Simulation summary

When the (100) surface of tin dioxide (SnO₂) [I4/m] (16.2 Å thick film) is calculated with SevenNet-l3i5 (machine-learned potential), the surface energy is 0.75 J/m². When a (100)-oriented SnSiO₄ surface [P-42₁m] (9.1 Å thick film) is calculated with rigid-ion Morse (force field), the surface energy is 1.50 J/m². When a (11-20)-oriented InScO₃ surface [R3c] (8.1 Å thick film) is calculated with DFT (r2SCAN) (remark: doubtful: it includes the strain energy of another functional's geometry), the surface energy is 1.55 J/m². When a (110)-oriented NiCuSi surface [F-43m] (9.5 Å thick film) is calculated with revPBE, the surface energy is 1.35 J/m². When the (110) surface of rubidium hexafluorosilicate (Rb₂SiF₆) [Fm-3m] (9.2 Å thick film) is calculated with DFT-PBE, the surface energy is 0.17 J/m². When a (11-20)-oriented hcp rhenium surface [P6₃/mmc] (6.9 Å thick film) is calculated with DFT-PBE (remark: doubtful: it includes the strain energy of another functional's geometry), the surface energy is 3.36 J/m². We ran r2SCAN+rVV10 on a (11-20)-oriented SnGe₂SSe₂ surface [P3m1] (7.9 Å thick film) (remark: doubtful: it includes the strain energy of another functional's geometry) and found that its surface energy is 0.30 J/m². When a (100)-oriented CuSnO₂ surface [P4/nmm] (7.6 Å thick film) is calculated with SevenNet-l3i5 (machine-learned potential), the surface energy is 0.45 J/m². We ran vdW-DF-cx on the (100) surface of RuCuAl4 [I422] (12.0 Å film) (remark: doubtful: it includes the strain energy of another functional's geometry) and found that its surface energy is 1.90 J/m². We ran SevenNet-0 (machine-learned potential) on the (001) surface of indium monotelluride (InTe) [Fm-3m] (18.9 Å thick film) and found that its surface energy is 0.09 J/m². We ran r2SCAN+rVV10 on the (001) surface of CrB-type SrSi [Cmcm] (6.1 Å film) (remark: doubtful: it includes the strain energy of another functional's geometry) and found that its surface energy is 0.88 J/m². When the (010) surface of Zr2CN [C2/m] (4.9 Å film) is calculated with RPBE (remark: doubtful: it includes the strain energy of another functional's geometry), the surface energy is 3.01 J/m². We ran DFT (LDA) on a (110)-oriented chalcopyrite copper indium sulfide surface (7.8 Å thick film) (remark: doubtful: it includes the strain energy of another functional's geometry) and found that its surface energy is 0.71 J/m². When a (0001)-oriented Cu₂Al₃ surface [P-3m1] (5.0 Å thick film) is calculated with DFT-PBEsol, the surface energy is 1.31 J/m². When the (100) surface of niobium arsenide (NbAs) [I4₁md] (6.9 Å thick film) is calculated with rev-vdW-DF2 (remark: doubtful: it includes the strain energy of another functional's geometry), the surface energy is 2.40 J/m². When a (11-20)-oriented CoCu₃ surface [R-3m] (3.7 Å thick film) is calculated with DFT-PBEsol, the surface energy is 2.13 J/m².